Calculated properties

| Formula | Space group | Functional | Remark | Result |
|---|---|---|---|---|
| AsBaO$_6$Ru | No. 149 | HSE06 | not the ground state | theoretical electronic band gap 1.60 eV |
| HfIr$_2$TiY | No. 119 | HSE06 | doubtful: it includes the strain energy of another functional's geometry | formation energy from the elements -0.91 eV per atom |